(101) tetragonal U3Si surface, 9.7 Å thin film by r²SCAN => average distance from each atom to its closest neighbor 2.735 Å, height difference between the highest and lowest nuclei in the film 7.673 Å, shortest interatomic contact 2.600 Å